Calculated properties

formula; system; method; remark; result
MoOCl4 adsorbed on amorphous SiO2 with 4.1 F per nm²; coverage 0.69 per nm², intact; r2SCAN+rVV10; "one small patch, and a learned potential made the glass; the surface is metastable, as it has a lower form; at best metastable, as a reacted form is lower in r2SCAN+rVV10"; "d_min(Mo_ads···O_surf), nonbonded 3.41 angstrom; largest change in Mo–Cl bond distance upon adsorption 0.005 angstrom; largest change in Mo–O bond distance upon adsorption -0.003 angstrom"
a free-standing (110) film of 3 cation layers cut from zinc blende (F-43m) AlN; indexed on a 4.4 × 4.4 × 4.4 Å cell, bare; r2SCAN+rVV10; "not checked against measurements; the k-mesh can miss a band edge"; electron affinity E_vac − E_C (bulk E_C, avg. of both faces) 2.40 eV
Mg-doped antipolar orthorhombic Pbca Hf0.5Zr0.5O2 with 3.12% Mg on the cation sites and 1.56% charge-compensating O vacancies on the O sites; 0% biaxial strain relative to the polar phase's (111) plane, lowest-energy orientation for this phase, one Zr16Hf15MgO63 SQS cell; GGA-PBEsol; not checked against measurements; "shortest axis of the pseudocubic unit cell 5.018 angstrom; intermediate pseudocubic lattice parameter 5.068 angstrom; longest cell edge in the pseudocubic setting 5.238 angstrom"
amorphous InGaO_x (In/Ga = 1/2); "O atom (bonded to 1 In and 2 Ga; 2.81 Å from the defect) at interstitial H (charge -1; as a hydroxyl; nearest metals Ga at 2.4 Å, In at 2.5 Å, In at 2.8 Å, Ga at 2.9 Å and Ga at 3.0 Å)"; LAK on r2SCAN geometries; "such values missed their lab check; a learned potential made the glass; it may ionize in a larger cell; metals trap two of the electrons, and in HSE06 such forms are almost never as stable as charge +1"; electric quadrupole coupling constant C_Q of the O-17 nucleus 4.77 MHz
amorphous SiBCN with 8 at.% H (Si28B24N54C8H10 model); reaction Si-C + H2O → Si-OH + H-C of one molecule with one Si-C bond, one typical bond, r(Si–C) = 2.01 Å, CN(attacked Si) = 2 N + 2 C, CN(leaving C) = 4 Si, θ at C = 91°, 115°, 117° relative to the bond; rev-vdW-DF2 on r2SCAN+rVV10 geometries; "not checked against measurements; the glass is a bond-switching model; this glass's gap and easiest reactions may be those of defects"; energy of the pre-reaction complex relative to the gas-phase molecule and the bare glass 3.85 eV
Ga vacancy near the interface of Al2O3 on GaN(0001); 6.1 Å deep in GaN from interface 1, the Ga-polar (0001) face of GaN in contact with Al2O3, 4-fold N coordinated; HISS; "one site in one model; the defect moves or rebonds away from this site; not converged with the cell's size; a broken-symmetry spin state; the same calculation in HSE06 missed its lab check"; "spacing of the (q/q−1) and (q+1/q) charge transition levels, U_eff = ε(q/q−1) − ε(q+1/q), at q = +2 0.05 eV; spacing of the (q/q−1) and (q+1/q) charge transition levels, U_eff = ε(q/q−1) − ε(q+1/q), at q = +1 0.21 eV"
gas-phase reaction IrF3 + H2 → IrHF2 + HF; -; CCSD(T)//PBE0-D3(BJ); "not checked against measurements; the program warned about an electronic state; a large T1 diagnostic; oxidative addition wasn't searched"; enthalpy of activation at 298 K (one step, relative to separated reactants) 14.8 kJ/mol
amorphous-phase Ga2O3; "O atom (neighbours Ga at 1.87 Å (which has 5 O), Ga at 1.89 Å (5 O), Ga at 1.89 Å (4 O); 2.71 Å from the defect) at an O vacancy (charge +2; the missing O was bonded to 3 Ga; nearest metals Ga at 1.9 Å, Ga at 2.1 Å, Ga at 2.3 Å, Ga at 3.0 Å and Ga at 3.1 Å), spectrum broadened by 1 eV, photon energies calibrated using the experimental ZnO peak"; r2SCAN with half a core hole; "not checked against measurements; a learned potential made the glass; includes a lasting rearrangement of the glass"; "O K-edge absorption cross section at the 1st of 3 peaks 0.97 Mb; X-ray absorption cross-section σ at the 2nd of 3 O K-edge peaks 1.04 Mb; absolute height of the 3rd of 3 oxygen K-edge absorption peaks 0.87 Mb"
pristine Mo(110); inhibitor layer of HCOOH (bound by HCOOH → CHO2* + ½ H2), 1.54 nm² of surface per supercell; optB88-vdW//r2SCAN+rVV10; "r2SCAN+rVV10 missed its lab check on layers' densities and losses; its electronic state is in doubt; the full layer is bonded otherwise than a lone molecule"; ΔE_rxn per added molecule, 7.2 → 7.8 nm⁻² 0.18 eV
Mg-V co-doped wurtzite AlN with 16.7% Mg and 8.33% V on the cation sites; fully relaxed Al36Mg8V4N48 supercell, one special quasi-random structure; HSE; the same calculation in r2SCAN+rVV10 missed its lab check; "high-frequency relative permittivity ε_∞ perpendicular to c 4.62; high-frequency dielectric constant parallel to the c axis 4.82"
the aqueous equilibrium C2H8NO⁺ ⇌ C2H7NO + H⁺; ligand, in any protonation state: ethanolamine; DLPNO-CCSD(T)/CBS//B3LYP-D4 plus ωB97M-V/SMD solvation with no outer waters and a literature proton hydration energy; "the same calculation in ωB97M-V/SMD missed its lab check; the method's mean absolute error on like measurements is 3.2 log units"; pK_a at 25 °C 9.3
gaseous ZnF(OH); name: fluoro(hydroxo)zinc; ωB97M-V without VV10//ωB97X-D3(BJ); not checked against measurements; average static electronic dipole polarizability 3.93 Å3